DFT results

According to r²SCAN, a defect pair of a Ge vacancy and a H interstitial in alpha-quartz germanium(IV) oxide in P3_121, trigonal (most stable configuration of each charge state) (remark: not checked against measurements) has a lowest principal value of the force dipole tensor at defect charge q = -1, Fermi level at the top of the valence band (positive when it dilates the crystal) of -10.4 eV, a middle eigenvalue of the elastic dipole tensor, charge state -1, EF at the valence band maximum (positive for lattice expansion) of -2.7 eV and an elastic dipole tensor, max. principal value (q = -1, EF at VBM, > 0 for expansion) of 4.6 eV.
At the HSE06 level, Cr on the Ga site in wurtzite gallium mononitride in P6_3mc, hexagonal (most stable configuration of each charge state) (remark: not checked against measurements) shows a lowest principal value of the force dipole tensor at defect charge q = +1, Fermi level at the top of the valence band (positive when it dilates the crystal) of -3.0 eV, a middle eigenvalue of the elastic dipole tensor, charge state +1, EF at the valence band maximum (positive for lattice expansion) of 0.2 eV and an elastic dipole tensor, max. principal value (q = +1, EF at VBM, > 0 for expansion) of 0.2 eV.
At the HSE06 level, Co on the Al site in alpha-aluminum(III) oxide in R-3c, rhombohedral (most stable configuration of each charge state) (remark: the supercell may bias an open shell's anisotropy; not checked against measurements) shows a lowest principal value of the force dipole tensor at defect charge q = +1, Fermi level at the top of the valence band (positive when it dilates the crystal) of -2.7 eV, a middle eigenvalue of the elastic dipole tensor, charge state +1, EF at the valence band maximum (positive for lattice expansion) of -2.7 eV and an elastic dipole tensor, max. principal value (q = +1, EF at VBM, > 0 for expansion) of 4.7 eV.
At the DD-r²SCAN level, a C interstitial in monoclinic hafnium(IV) oxide in P2_1/c, monoclinic (most stable configuration of each charge state) (remark: not checked against measurements) shows a lowest principal value of the force dipole tensor at defect charge q = +2, Fermi level at the top of the valence band (positive when it dilates the crystal) of 3.1 eV, a middle eigenvalue of the elastic dipole tensor, charge state +2, EF at the valence band maximum (positive for lattice expansion) of 7.9 eV and an elastic dipole tensor, max. principal value (q = +2, EF at VBM, > 0 for expansion) of 13.3 eV.
According to HSE06, a H interstitial in cubic cadmium(II) telluride (most stable configuration of each charge state) (remark: not checked against measurements) has a lowest principal value of the force dipole tensor at defect charge q = +1, Fermi level at the top of the valence band (positive when it dilates the crystal) of 5.0 eV, a middle eigenvalue of the elastic dipole tensor, charge state +1, EF at the valence band maximum (positive for lattice expansion) of 5.0 eV and an elastic dipole tensor, max. principal value (q = +1, EF at VBM, > 0 for expansion) of 6.5 eV.
At the DD-r²SCAN level, a defect pair of a substitutional Al impurity and a Co interstitial in diamond cubic elemental silicon (most stable configuration of each charge state) shows a minimum principal component of the elastic dipole tensor for q = 0 (positive = expansive) of 3.7 eV, a middle principal value of the elastic dipole tensor Pij at q = 0 (positive = expands the crystal) of 3.7 eV and a highest principal component of the elastic dipole tensor, P_max (charge state 0, positive for expansion of the host) of 6.1 eV.
According to PBEsol, interstitial W in HfSiO4 in I41/amd (in the lowest form on its migration path) (remark: the supercell may bias an open shell's anisotropy; not checked against measurements) has a lowest principal value of the force dipole tensor at defect charge q = +2, Fermi level at the top of the valence band (positive when it dilates the crystal) of 12.7 eV, a middle eigenvalue of the elastic dipole tensor, charge state +2, EF at the valence band maximum (positive for lattice expansion) of 12.9 eV and an elastic dipole tensor, max. principal value (q = +2, EF at VBM, > 0 for expansion) of 25.7 eV.
At the r²SCAN level, a H interstitial in c-boron nitride (most stable configuration of each charge state) (remark: not checked against measurements) shows a lowest principal value of the force dipole tensor at defect charge q = -1, Fermi level at the top of the valence band (positive when it dilates the crystal) of 10.2 eV, a middle eigenvalue of the elastic dipole tensor, charge state -1, EF at the valence band maximum (positive for lattice expansion) of 10.2 eV and an elastic dipole tensor, max. principal value (q = -1, EF at VBM, > 0 for expansion) of 13.5 eV.